Computed values

Q: What does DFT-r2SCAN give for V2H (space group C222)?
A: The density of states within about 0.2 eV of the Fermi level is 0.639 states/eV per atom and the mean Fermi velocity is 3.525 10⁵ m/s.

Q: What does DFT (LDA) give for Zr4C3N (space group Pm-3m)?
A: The density of states within about 0.2 eV of the Fermi level is 0.204 states/eV per atom.